Calculated properties

According to revTPSS, a (100)-oriented InAl4Sb5 surface (I-4m2, #119) (t_film = 8.8 Å) (remark: doubtful: it includes the strain energy of another functional's geometry) has a surface formation energy of 0.52 J m⁻².
According to DFT-LDA, a (100)-oriented Ti8ZnSb2 surface (C2/m, #12) (t_film = 13.5 Å) (remark: doubtful: it includes the strain energy of another functional's geometry) has a surface formation energy of 1.59 J m⁻².
At the HSE06 hybrid DFT level, the (110) surface of ZrTi4Fe5 (P4/mmm) (8.4 Å film) (remark: doubtful: it includes the strain energy of another functional's geometry) shows a surface formation energy of 3.09 J m⁻².
At the PET-OMat-S (machine-learned potential) level, the (10-10) surface of Mg2Co3Ga (P63/mmc) (4.2 Å film) shows a surface formation energy of 1.47 J m⁻².
At the SevenNet-0 (machine-learned potential) level, the (110) surface of Ti5Ru (P4/mmm) (6.4 Å film) shows a surface formation energy of 1.65 J m⁻².
At the HSE06 hybrid DFT level, a (001)-oriented Zr2MoGe6 surface (C222, #21) (t_film = 20.6 Å) (remark: doubtful: it includes the strain energy of another functional's geometry) shows a surface formation energy of 1.61 J m⁻².
According to DFT (PBEsol), a (100)-oriented V2O3 surface (C2/m, #12) (t_film = 9.9 Å) (remark: doubtful: the cells may be in different spin or electronic states, so their differences needn't come from the stated change) has a surface formation energy of 1.08 J m⁻².
According to SG4, a (100)-oriented YbAu2Si2 surface (I4/mmm, #139) (t_film = 8.5 Å) (remark: doubtful: it includes the strain energy of another functional's geometry) has a surface formation energy of 1.17 J m⁻².
According to r2SCAN meta-GGA, a (11-20)-oriented Sc4C2SbTe surface (P-6m2, #187) (t_film = 3.4 Å) has a surface formation energy of 0.87 J m⁻².
According to DFT (PBEsol), the (100) surface of Ruddlesden-Popper Ba2ZrO4 (I4/mmm) (8.3 Å film) has a surface formation energy of 0.86 J m⁻².
At the HSE06 hybrid DFT level, the (110) surface of Hf5Se4 (I4/m) (21.9 Å film) (remark: doubtful: it includes the strain energy of another functional's geometry) shows a surface formation energy of 0.63 J m⁻².
At the r2SCAN meta-GGA level, a (100)-oriented Be4B surface (P4/nmm, #129) (t_film = 10.0 Å) shows a surface formation energy of 2.09 J m⁻².
At the optB88-vdW level, a (001)-oriented Y3Au4Ga2 surface (C2/m, #12) (t_film = 7.7 Å) (remark: doubtful: it includes the strain energy of another functional's geometry) shows a surface formation energy of 1.18 J m⁻².
According to DFT (PBEsol), the (010) surface of NiV2S4 (C2/m) (4.8 Å film) has a surface formation energy of 0.80 J m⁻².
At the r2SCAN meta-GGA level, a (100)-oriented CaScSe2 surface (P4/nmm, #129) (t_film = 9.9 Å) shows a surface formation energy of 0.87 J m⁻².
At the HISS level, the (11-20) surface of LiNbO3-type MgTiO3 (R3c) (10.1 Å film) (remark: doubtful: it includes the strain energy of another functional's geometry) shows a surface formation energy of 1.54 J m⁻².
According to WC, the (0001) surface of Mg6RhAg2 (P-3m1) (8.7 Å film) (remark: doubtful: it includes the strain energy of another functional's geometry) has a surface formation energy of 0.94 J m⁻².
According to MACE-MPA-0 (machine-learned potential), a (110)-oriented Y5Ru4Ni surface (P4/mmm, #123) (t_film = 9.5 Å) has a surface formation energy of 1.27 J m⁻².
At the HSE06 hybrid DFT level, the (001) surface of MgLa3Al (Cmcm) (8.2 Å film) (remark: doubtful: it includes the strain energy of another functional's geometry) shows a surface formation energy of 0.78 J m⁻².
At the mBEEF level, a (100)-oriented HfGe2BiO8 surface (I-4m2, #119) (t_film = 3.4 Å) (remark: doubtful: it includes the strain energy of another functional's geometry) shows a surface formation energy of 0.74 J m⁻².
According to r2SCAN+SOC, a (110)-oriented ZrTaRu surface (I4mm, #107) (t_film = 11.3 Å) (remark: doubtful: it includes the strain energy of another functional's geometry) has a surface formation energy of 2.34 J m⁻².
At the BEEF-vdW level, a (11-20)-oriented ScPo surface (P63/mmc, #194) (t_film = 4.0 Å) (remark: doubtful: it includes the strain energy of another functional's geometry) shows a surface formation energy of 0.38 J m⁻².
According to r2SCAN+D4+SOC, a (11-20)-oriented CsKZn2As2 surface (P-3m1, #164) (t_film = 4.2 Å) (remark: doubtful: it includes the strain energy of another functional's geometry) has a surface formation energy of 0.43 J m⁻².
According to SevenNet-l3i5 (machine-learned potential), a (010)-oriented LaPTe surface (Pnma, #62) (t_film = 6.0 Å) has a surface formation energy of 0.68 J m⁻².